DFT results

With PBE, we obtain for cubic Pd$_2$AgRu in Fm$\bar{3}$m, no. 225 a volume of 16.0 Å³ per atom.
Calculations on a 2D sheet of tin(II) bromide (SnBr$_2$) with PBE yield an ionization potential of 6.34 eV.
Calculations on trigonal HgCd$_2$S$_2$Se in P3m1, no. 156 (+4.5% shear strain between [0001] and [11-20]) with CHGNet 0.3.0 (machine-learned potential) yield an energy relative to the unstrained cell of 0.968 meV/atom and a shear stress of 0.235 GPa.
With PET-OMat-S (machine-learned potential), we obtain for cubic VRuSi in F$\bar{4}$3m, no. 216 a volume of 15.5 Å³ per atom.
With r2SCAN, we obtain for rock-salt KBr in Fm-3m a shear modulus (Hill average) of 8.72 GPa, a Young's modulus (Hill average) of 22.17 GPa, an elastic constant C11 of 39.20 GPa, an elastic constant C12 of 4.60 GPa and an elastic constant C44 of 5.30 GPa. In experiments on it, the shear modulus is 7.2 GPa (rocksalt), the Young's modulus is 27 GPa, the C11 is 34.68 GPa (cubic, single crystal, 298 K), the C12 is 5.8 GPa (adiabatic) and the C44 is 5.08 GPa (single crystal, 298 K).
Calculations on rhombohedral Y$_2$Ni$_3$AsCl in R3m, no. 160 with PBE yield an energy of formation of -0.58 eV per atom.
With SevenNet-l3i5 (machine-learned potential), we obtain for cubic sodium oxide (Na$_2$O) in Pn$\bar{3}$m, no. 224 a lowest optical phonon at the zone centre (negative if imaginary) of -84.11 cm⁻¹.
With rVV10, we obtain for A15 V$_3$Pb in Pm$\bar{3}$n, no. 223 a density of states within about 0.2 eV of the Fermi level of 1.549 states/eV per atom.
Calculations on monoclinic BiVTe$_4$ in C2/m, no. 12 with r2SCAN yield a net moment of 0.25 μB per atom.
With rVV10, we obtain for trigonal ScGe$_2$SbTe$_5$ in P3m1, no. 156 (+3% shear strain between [1-100] and [0001]) a hole mass (harmonic mean over directions) of 0.165 m_e, an energy relative to the unstrained cell of 2.240 meV/atom and a shear stress of 0.744 GPa.
Calculations on tetragonal CdSnO$_2$ in P4/nmm, no. 129 (at 1 GPa) with r²SCAN+rVV10 yield a mean electron mass of 0.47 electron masses.
With GFN1-xTB (tight binding), we obtain for orthorhombic WMo$_3$S$_8$ in Imm2, no. 44 (-1.5% biaxial strain in the (010) plane) a hole mass (harmonic mean over directions) of 1.241 m_e.
Calculations on cubic Na$_3$LiO$_2$ in Pn$\bar{3}$m, no. 224 with r²SCAN+rVV10 (remark: doubtful: it includes the strain energy of another functional's geometry) yield an energy of formation of -1.49 eV per atom.
Calculations on tetragonal NiMn in P4/mmm, no. 123 with PBEsol yield a density of states within about 0.4 eV of the Fermi level of 0.956 states/eV per atom, a highest zone-centre vibration of the computed cell of 271.4 cm⁻¹ and a largest spin moment on one atom of 2.731 μB.
Calculations on Ru2PdPtSi2 in P-6m2 with PBE yield an energy of formation of -0.31 eV per atom.
With PET-MAD-S 1.6+D3(BJ) (machine-learned potential), we obtain for monoclinic YGaAlN$_3$ in Cm, no. 8 (+1.5% uniaxial strain along [001]) a volume of 12.8 Å³ per atom.